[r2SCAN+U+V (U and V by linear response)] TbVO3 [Pnma], element: V (remark: 4f moments left out): largest magnetic moment on any atom calculated with r2SCAN+U+V = 1.55 μB
[r2SCAN] yttrium thorium manganese germanide (YThMn4Ge4) [P4/mmm]: density = 7.47 g/cm^3, ΔE vs. competing phases = 0 meV per atom, crystal binding energy relative to isolated atoms = 4.44 eV/atom, DOS at the Fermi level = 0.40 per eV per atom
[r2SCAN] Y3MnCo8 intermetallic [R-3m], (10-11) face: work function φ = 2.9 eV
[PBEsol] lanthanum rhodium boride (LaRh3B2) [P6/mmm]: bulk modulus B_0 = 218 GPa
[r2SCAN] zirconium zinc nitride (Zr3ZnN) [Cmcm], species: O2: exothermicity of the O2 uptake reaction = 10.91 eV per molecule, relative mass taken up as O2 in the first step = 6.0 %
[r2SCAN+rVV10] Sr2CuAl7 intermetallic [P4mm]: net magnetic moment μ = 0.0 Bohr magnetons per atom
[r2SCAN] TaZn7Ge8As12P4 [P1]: density = 5.25 g/cm^3, ΔE vs. competing phases = 112 meV per atom, crystal binding energy relative to isolated atoms = 3.21 eV/atom, DOS at the Fermi level = 0.10 per eV per atom
[HSE06] gallium aluminum antimonide (GaAlSb2) [R3m]: mean atomic volume = 29 Å³/atom
[r2SCAN] cadmium telluride (CdTe): density = 5.65 g/cm^3, crystal binding energy relative to isolated atoms = 2.24 eV/atom; vs measured: density 5.854 g/cm³ (given as specific gravity), cohesive energy 99 kcal/mol (ZnS type, atomization enthalpy at 298 K, thermochemical cycle)
[band alignment in G0W0 (on r2SCAN's bands)] corundum (Al2O3), (0001) face: quasiparticle ionisation energy (IE) from G_0W_0 = 8.68 eV, depth of the G0W0 quasiparticle conduction band edge below the vacuum level = -0.66 eV; vs measured: Al2O3 (phase not stated): electron affinity 1.92 eV
[r2SCAN] CdGaPS (01-15) surface [R3m] (remark: may be polar): surface energy per unit area = 0.8 J/m²
[r2SCAN] titanium gallium silicide (Ti2GaSi3) [Amm2], (113) face: surface energy per unit area = 1.7 J/m²
[r2SCAN] Mg7Ta16SbO48 (113) surface [Fmmm]: surface energy per unit area = 1.4 J/m²
[r2SCAN] La2NiSn4 intermetallic [Amm2]: bulk modulus B_0 = 65 GPa
[r2SCAN] lanthanum niobium nitride (LaNbN2) [R-3m], neutral nitrogen vacancy (VN): vacancy-induced change in total magnetic moment = 0.00 μB
[r2SCAN] TaGa2 intermetallic [Cmmm]: enthalpy of formation = -0.2 eV/atom
[r2SCAN] copper ruthenium oxide (Cu3RuO6) [R-3], (10-11) face: surface energy per unit area = 1.0 J/m²
[r2SCAN+rVV10] Ni2Te [P4/nmm], (103) surface, no spin (remark: perhaps lowered by a distortion): surface energy per unit area = 0.7 J/m²
[r2SCAN+rVV10] BaSrGdBiO6 [P-1]: bulk modulus B_0 = 129 GPa
[r2SCAN] Ca2Nb2O7 [Fd-3m]: elastic shear modulus = 101 GPa, elastic modulus (E) = 248 GPa
[r2SCAN] TiIrZn2 intermetallic [Pmmn]: elastic shear modulus = 68 GPa, elastic modulus (E) = 179 GPa
[r2SCAN] Ba3SrSb2O9 (001) surface [P-1]: surface energy per unit area = 0.9 J/m²
[PBEsol] iron zirconium nitride (FeZr23N12) [Pmm2]: mean atomic volume = 15 Å³/atom
[r2SCAN] europium mercury oxide (Eu3HgO) [Pm-3m], (100) face (remark: on the Eu2O side of (100), N next to Eu, H to O): ΔE‡_diss(NH3*, r²SCAN) = 0.80 eV, energy barrier for dissociating gaseous NH3 on the surface (r²SCAN) = 0.24 eV, r2SCAN final-state (FS) energy of NH3 split into neighbouring adsorbates = 0.18 eV, transition-state (TS) energy for NH3 splitting at the r2SCAN level = 0.244 eV
[r2SCAN] KNa2CuO2 [I4mm], (110) surface (remark: may be polar): surface energy per unit area = 0.9 J/m²
[HSE06] lanthanum scandium tungsten oxide (La17Sc6WO36) [P1]: mean atomic volume = 16 Å³/atom
[r2SCAN] Ca7Pt24SbO48 [Cmmm], spin-paired calculation: mean atomic volume = 12 Å³/atom
[PBEsol] GdDyC4 [Cmmm]: bulk modulus B_0 = 122 GPa
[r2SCAN] NbGeSb [P4/nmm], interstitial O: binding energy of a single interstitial O atom = 0.53 eV, effective volume of one added oxygen atom = 13.5 Å3, change in total magnetization of the cell upon insertion of one O atom = 0.00 μB
[r2SCAN+rVV10] LiYbBi intermetallic [Pnma]: Wulff shape elongation = 1.05, flatness of the equilibrium crystal shape = 1.01, surface area fraction of the dominant form on the equilibrium crystal shape = 30 %, area-weighted mean surface energy from the Wulff construction = 0.826 J/m², formation energy of a 5 nm nanoparticle = -0.734 eV/atom, particle sphericity from the Wulff construction = 0.95
[r2SCAN] scandium platinum silicide (Sc2Pt3Si2) [Pbam]: enthalpy of formation = -1.3 eV/atom
[r2SCAN] SrCdSi2P4 [I-4]: net magnetic moment μ = 0.0 Bohr magnetons per atom